- MgCd2S3 in P-3m1, -1% biaxial strain in the (0001) plane: DFT-r2SCAN lowest optical phonon at the zone centre (negative if imaginary) 79.10 cm⁻¹, mean lattice thermal conductivity at 300 K 2.533 W/(m K), lattice thermal conductivity across the c axis at 300 K 2.626 W/(m K), lattice thermal conductivity along the c axis at 300 K 2.347 W/(m K), mean lattice thermal conductivity at 300 K with a single isotope of each element 2.546 W/(m K)